DFT results

gadolinium-doped HfO2 in the polar Pca2_1 phase, Gd on 6.25% of cation sites with compensating V_O on 1.56% of O sites, (001) film at -1% biaxial strain, one quasi-random Hf30Gd2O63 cell, uniform polarization reversal with oxygen crossing the cation planes, through Pbcm by r2SCAN+rVV10 => mean anion–cation relative displacement 0.695 Å, effective charge of an anion over its travel -2.01 e
amorphous Ta3N5, reaction Ta-N + H2S → Ta-SH + H-N of one molecule with one Ta-N bond, at one 2.09 Å bond picked as typical, with the attacked Ta bonded to 5 N, and the leaving N to 4 Ta at angles of 97°, 99° and 148° to the bond, in the product by r2SCAN+rVV10 (remark: a learned potential made the glass; other bonds change too; the attacked bond doesn't fully break) => distance between the attacked Ta and the leaving N 2.20 Å, Ta(attacked)–S(molecule) distance 2.65 Å, S(molecule)–H(transferred) distance 2.87 Å, N(leaving)–H(transferred) distance 1.04 Å
Nb2N in P-31m, No. 162, F bound to the N vacancy, the lowest of the inequivalent N sites by PBEsol on rescaled r2SCAN geometries (remark: not checked against measurements) => log10 of the vacancy concentration per host atom required to trap 50% of the F at 100 °C -15.5, log10 of the vacancy concentration per host atom required to trap 50% of the F at 400 °C -8.9, log10 of the vacancy concentration per host atom required to trap 50% of the F at 800 °C -5.8
SiO2(101) (α-cristobalite, single SiOH: 4.9 nm⁻²), Cl atom (in AlCl; bonded to Al) of the adsorbed product of the step O-H* + O-AlCl2* → (O)2AlCl* + HCl (earlier: AlCl3 monomer binds at O-H and loses Cl as HCl), coverage 0.61 per nm² by HSE06 ΔSCF on r2SCAN+rVV10 geometries (remark: its lab check passed, but had no case like this; the product may have lower forms) => Cl 2p3/2 binding energy (referenced to the vacuum level of the adsorbate-free surface, calibrated to one measured line) 204.95 eV
corundum (Al2O3), Si_Al–Zn_Al center, charge +1, spin 1/2, about C1 symmetry, nucleus: O with 4 Al at 1.85 to 1.99 Å, 5.92 Å from the atom with the most spin by r2SCAN on HSE06 geometries (remark: in a test radical the isotropic part was over 25% off the all-electron value) => ¹⁷O Fermi contact term -5.67 MHz, A_dip(¹⁷O) (A∥ = A_iso + 2A_dip) -5.13 MHz
1L MoS2 with 2.9 Cl_S substitutions per nm², recoil ejection of Mo from the surface, kick along the outward normal to the Mo atom, which has 4 Mo-S and 2 Mo-Cl bonds to the surface and lies 1.90 Å below the highest atom, 1.40 nm² cell at 0 K, one trajectory after a recoil of 12.14 eV, the departing fragment being the kicked atoms with any ligands that hung on them, less any that have broken away by r2SCAN molecular dynamics => height gained by the departing fragment at t = 140.9 fs 3.52 Å, height gained by the departing fragment at t = 174.57 fs 4.06 Å, height gained by the departing fragment at t = 211.35 fs 4.52 Å, height gained by the departing fragment at t = 307.38 fs 5.03 Å, height gained by the departing fragment at t = 369.62 fs 5.54 Å, height gained by the departing fragment at t = 407.02 fs 6.03 Å
ruthenium interstitial in amorphous La2O3, charge +4, Fermi level at mid-gap, mean over cells' lowest sites by r2SCAN+rVV10 on r2SCAN geometries (remark: not checked against measurements; a learned potential made the glass; the glass settled further in some cells) => solution energy relative to bulk Ru 1.61 eV
GaN (P63mc) at a doping level of 2.7×10²¹ cm⁻³ (6.25% substitution of N by Bi), periodic array of neutral dopants, at the undoped r2SCAN lattice, no spin-orbit coupling by r2SCAN meta-GGA (remark: not checked against measurements; the doped cell is a semimetal) => theoretical mean energy of the third-lowest impurity band in the gap (above the valence band edge) 2.04 eV, theoretical bottom of the third-lowest impurity band in the gap (above the valence band edge) 1.19 eV, theoretical top of the third-lowest impurity band in the gap (above the valence band edge) 2.70 eV, filling of the third-lowest impurity band in the gap 99 %, share on Bi of the third-lowest impurity band in the gap 37 %, share on Bi's neighbors of the third-lowest impurity band in the gap 25 %